The (010) surface of monoclinic GaIn2P2As in Cm, #8 (t_film = 10.2 Å) was studied in r2SCAN+D3(BJ)-ATM, where its ionization energy equals 5.3 eV.
The (100) surface of tetragonal EuLi2GeS4 in I-42m, #121 (t_film = 13.0 Å) was studied in HSE06 hybrid DFT, where its ionization energy equals 5.9 eV.